hafnium germanate (P-4m2) by PBEsol (remark: doubtful) => hole mass (harmonic mean over directions) 1.675 m_e
Sc2In3AlN6 (Cm) by LDA => hole mass (harmonic mean over directions) 0.540 m_e